Q: What does DFT (LDA) give for the (110) surface plane of CoCu2Pt in No. 99 (d_slab = 7.5 Å)?
A: The net magnetic moment is 0.49 μB per atom.